DFT results

Calculations on an additional Cl atom in a-W₂C (model-averaged, top saddle of the lowest-energy percolating diffusion path) with DFT-r2SCAN (remark: a learned potential made the glass) yield a distance from Cl to the nearest host atom of 2.31 Å and a number of nearest neighbors of Cl of 6.7.